Computed values

crystal & symmetry & system & theory & remark & result \\
\hline
hexagonal La2O3 & P-3m1 & Fe on La's site, net spin 5 μB at charge 0 and 4 μB at charge -1 & hybrid DFT (HSE06) & - & mass-weighted displacement ΔQ between the charge states (0/-1) 5.23 amu^½ Å; largest displacement of an atom between the charge states (0/-1) 0.80 Å \\
fluorinated m-HfO$_2$($\bar{1}$11), F areal density 18.3 × 10¹⁴ cm⁻² & - & ligand transfer F* + In(CH3)3 → CH3* + InF(CH3)2, which hands CH3 to a top Hf atom (originally bonded to 5 F and 3 O), surface area of 1.31 nm² per cell & ωB97M-V//r2SCAN+rVV10 & r2SCAN+rVV10 missed its lab check on barriers; a barrierless path may exist; a lower path may exist; the starting site has a lower form; the surface is metastable, as it has a lower form & activation barrier (from the adsorbed state) 0.54 eV; transition-state energy (relative to the separated reactants) -0.12 eV; reverse barrier (from the adsorbed products) 0.75 eV \\